First-principles data

transition-state theory on ωB97M-V//r²SCAN+rVV10 gives the reaction Mo(CO)6 → Mo(CO)5* + CO at a full inhibitor layer of butyltrihydroxysilane (bound by Si(nBu)(OH)3 + NH2* → SiC4H11O3* + NH3; 3.4 per nm²), less one molecule per cell, on amorphous Si3N4 with 4.3 NH2 and 4.3 NH per nm² (1.16 nm² cell, gas at 10 Pa) (remark: not checked against measurements; from a constrained structure, not a true saddle; its edge-sharing tetrahedra may be unusually reactive; one patch of a glass that a learned potential made; the reference layer relaxed to a lower form; the slab has a lower form; with estimated vibrations) a log10 of the net rate per site in s⁻¹, ignoring competing reactions (150 °C) of -8.1, a log10 of the net rate per site in s⁻¹, ignoring competing reactions (250 °C) of -6.6 and a log10 of the net rate per site in s⁻¹, ignoring competing reactions (350 °C) of -5.6. rev-vdW-DF2 predicts that a parallel-aligned WS2 bilayer undergoing in-plane interlayer translation from AbA BcB to AbA CaC registry (compressive normal stress of 0.5 GPa across the layers, letters run bottom to top, capital letters denote anions) (remark: not checked against measurements) has a lattice constant (fixed at the lone layer's) of 3.170 Å, a change in the electrostatic potential step (vacuum above minus below) of 138.8 mV, a switchable 2D polarization (half the magnitude of the change in the vertical dipole per area) of 0.614 pC/m, a 2D elastic constant C11 of one layer of 150.3 N/m and a 2D elastic constant C12 of one layer of 31.2 N/m.